Calculated properties

compound, space group, case, method, surface energy σ [J m⁻²]
Mn3Ir7Al6, P4mm, (001) surface, r²SCAN, 1.76
TlZr2O2, #139, (103)-oriented surface, r²SCAN, 1.14